{"formula": "MgPbSn2Te4", "sg": "P2/m", "case": "Bi replacing Pb (Bi_{Pb}), 1 of 4 replaced", "xc": "N12", "remark": "doubtful: it includes the strain energy of another functional's geometry", "substitution energy [eV]": 0.57}
{"formula": "KCaSbI6", "sg": "P312", "xc": "PBEsol", "remark": "without LO-TO splitting", "highest zone-center phonon frequency [cm⁻¹]": 188}
{"formula": "ilmenite-type zinc metatitanate", "case": "Ag replacing Ti (Ag_{Ti}), 1 of 8 replaced", "xc": "PBEsol", "net spin moment of the cell [μB]": 1, "largest spin moment on one atom [μB]": 0.334}
{"formula": "Zr2IrCo", "sg": "P4/mmm", "case": "Ti replacing Zr (Ti_{Zr}), 1 of 16 replaced", "xc": "r2SCAN", "remark": "not the ground state", "substitution energy [eV]": 0.15}
{"formula": "Ni4TeSSe6", "sg": "Cm", "xc": "PBEsol+DMFT", "largest lasting moment of a d shell in the paramagnet [μB]": 0.086, "largest instantaneous moment of a d shell [μB]": 1.094, "mass enhancement of the quasiparticles": 1.155}
{"formula": "(010)-oriented TiIr2 surface", "sg": "Cmmm", "case": "5.9 Å thin film", "xc": "r2SCAN", "work function [eV]": 5.12}
{"formula": "SnGe4S2Te3", "sg": "R3m", "xc": "PET-OMAD-S (machine-learned potential)", "lowest optical phonon at the zone centre (negative if imaginary) [cm⁻¹]": 36.89}
{"formula": "Mg8Au3Bi2", "sg": "Cmmm", "xc": "SevenNet-l3i5 (machine-learned potential)", "lowest optical phonon at the zone centre (negative if imaginary) [cm⁻¹]": 28.38}